{"compound": "a-SiO2 slab with 4.1 surface OH per nm²", "system": "HfCl4 adsorbed on a full inhibitor layer of acetic acid (bound by AcOH + OH* → C2H3O2* + H2O; 3.4 per nm²), less one molecule per cell,, supercell area 1.45 nm², p_gas = 10 Pa", "method": "transition-state theory on ωB97M-V//r2SCAN+rVV10", "remark": "not checked against measurements; one patch of a glass that a learned potential made; the slab has a lower form; with estimated vibrations", "log10 θ_mol,eq (fractional, non-reactive) at 250 °C": -0.8}